Computed values

pristine W(110), reaction C2H5O* → C2H5* + O* at a full inhibitor layer of ethanol (bound by EtOH → C2H5O* + ½ H2; 6.7 per nm²), 1.48 nm² cell by transition-state theory on optB88-vdW//r2SCAN+rVV10 (remark: r2SCAN+rVV10 missed its lab check on layers' densities and losses; a lower path may exist; the loss may only thin the layer; the products may lie far above their lowest places) → log10 of the net rate per site in s⁻¹ at 150 °C, ignoring competing reactions 4.2, log10 of the net rate per site in s⁻¹ at 250 °C, ignoring competing reactions 6.0, log10 of the net rate per site in s⁻¹ at 350 °C, ignoring competing reactions 7.2, log10 of the net rate per site in s⁻¹ at 450 °C, ignoring competing reactions 7.7
amorphous TiO2 with 4.1 OH per nm², reaction O-H* + SiMe3(NMe2) → O-SiMe3* + HNMe2 (SiMe3(NMe2) = (dimethylamino)trimethylsilane), 1.46 nm² cell, gas at 10 Pa by transition-state theory on rev-vdW-DF2//r2SCAN+rVV10 (remark: this method missed its lab check on sticking probabilities; one patch of a glass that a learned potential made) → log10 of the net rate per site in s⁻¹ at 150 °C, ignoring competing reactions 4.1, log10 of the net rate per site in s⁻¹ at 250 °C, ignoring competing reactions 3.2, log10 of the net rate per site in s⁻¹ at 350 °C, ignoring competing reactions 2.3, log10 of the net rate per site in s⁻¹ at 450 °C, ignoring competing reactions 1.7
methylated amorphous SiO2 (a model of SiOCH), with 2.8 Si-CH3 and 1.4 OH per nm², reaction [C2H3O2]* + RuCpEt(CO)2 → [C2H3O2]Ru(C5H5)Et(CO)* + CO (RuCpEt(CO)2 = dicarbonyl(cyclopentadienyl)(ethyl)ruthenium) at a full inhibitor layer of acetic acid (bound by AcOH + OH* → C2H3O2* + H2O; 0.7 per nm²), 1.45 nm² cell, gas at 10 Pa by transition-state theory on ωB97M-V//r2SCAN+rVV10 (remark: not checked against measurements; an unconfirmed saddle; one patch of a glass that a learned potential made; the slab may have a lower form; with estimated vibrations) → log10 of the net rate per site in s⁻¹ at 150 °C, ignoring competing reactions -22.4, log10 of the net rate per site in s⁻¹ at 250 °C, ignoring competing reactions -18.4, log10 of the net rate per site in s⁻¹ at 350 °C, ignoring competing reactions -15.7
a-Si3N4 with 4.3 NH2/nm² and 4.3 NH/nm², reaction C2F3O2* + H* → CHF3 + CO2* at a full inhibitor layer of CF3COOH (bound by CF3COOH + NH2* → C2O2F3* + NH3; 3.4 per nm²), 1.16 nm² cell by transition-state theory on optB88-vdW//r2SCAN+rVV10 (remark: r2SCAN+rVV10 missed its lab check on layers' densities and losses; its edge-sharing tetrahedra may be unusually reactive; one patch of a glass that a learned potential made; the loss may only thin the layer; the slab has a lower form) → log10 of the net rate per site in s⁻¹ at 150 °C, ignoring competing reactions -18.0, log10 of the net rate per site in s⁻¹ at 250 °C, ignoring competing reactions -11.9, log10 of the net rate per site in s⁻¹ at 350 °C, ignoring competing reactions -7.8, log10 of the net rate per site in s⁻¹ at 450 °C, ignoring competing reactions -4.8
amorphous HfO2 with 6.7 OH per nm², reaction O-H* + BuCN → O-(BuCN·H)* (BuCN = pentanenitrile), 1.19 nm² cell, gas at 10 Pa by transition-state theory on optB88-vdW//r2SCAN+rVV10 (remark: r2SCAN+rVV10 missed its lab check on sticking probabilities; one patch of a glass that a learned potential made; the product can fall back, so it assumes a further step that takes 1 s) → log10 of the net rate per site in s⁻¹ at 150 °C, ignoring competing reactions -6.0, log10 of the net rate per site in s⁻¹ at 250 °C, ignoring competing reactions -5.8, log10 of the net rate per site in s⁻¹ at 350 °C, ignoring competing reactions -7.3, log10 of the net rate per site in s⁻¹ at 450 °C, ignoring competing reactions -8.5
pristine Ru(0001), reaction Ru(tmm)(CO)3 → Ru(tmm)(CO)2* + CO* (Ru(tmm)(CO)3 = tricarbonyl(trimethylenemethane)ruthenium) at a full inhibitor layer of 1-hexyne (bound by BuCCH → C6H9* + ½ H2; 6.3 per nm²), less one molecule per cell,, 1.57 nm² cell, gas at 10 Pa by transition-state theory on rev-vdW-DF2//r2SCAN+rVV10 (remark: not checked against measurements; from a constrained structure, not a true saddle; other bonds change too; the final products' energy is unknown; the top may be a constrained point on the way into the layer; with estimated vibrations) → log10 of the net rate per site in s⁻¹ at 150 °C, ignoring competing reactions -42.9, log10 of the net rate per site in s⁻¹ at 250 °C, ignoring competing reactions -35.0, log10 of the net rate per site in s⁻¹ at 350 °C, ignoring competing reactions -29.5
clean (100) surface of TiN, reaction Mo(NMe2)4 → C8H23MoN4* + H* (by C-H scission, on the surface's metal atoms; Mo(NMe2)4 = tetrakis(dimethylamido)molybdenum) at a full inhibitor layer of butanethiol (bound by BuSH → C4H9S* + ½ H2; 5.6 per nm²), less one molecule per cell,, 1.78 nm² cell, gas at 10 Pa by transition-state theory on optB88-vdW//r2SCAN+rVV10 (remark: not checked against measurements; from a constrained structure, not a true saddle; its electronic state is in doubt; the final products' energy is unknown; the inhibitors move aside, over an unknown barrier; the reference layer relaxed to a lower form; with estimated vibrations) → log10 of the net rate per site in s⁻¹ at 150 °C, ignoring competing reactions -43.8, log10 of the net rate per site in s⁻¹ at 250 °C, ignoring competing reactions -36.7, log10 of the net rate per site in s⁻¹ at 350 °C, ignoring competing reactions -31.9
amorphous Al2O3 surface with an OH density of 7.2 nm⁻², reaction C6H4N3* + H* → benzotriazole at a full inhibitor layer of benzotriazole (bound by benzotriazole + OH* → C6H4N3* + H2O; 3.6 per nm²), 1.11 nm² cell by transition-state theory on r2SCAN+rVV10 (remark: this method missed its lab check on layers' densities and losses; one patch of a glass that a learned potential made; other bonds change too; the loss may only thin the layer; the slab has a lower form) → log10 of the net rate per site in s⁻¹ at 150 °C, ignoring competing reactions -0.5, log10 of the net rate per site in s⁻¹ at 250 °C, ignoring competing reactions 3.0, log10 of the net rate per site in s⁻¹ at 350 °C, ignoring competing reactions 5.3, log10 of the net rate per site in s⁻¹ at 450 °C, ignoring competing reactions 7.0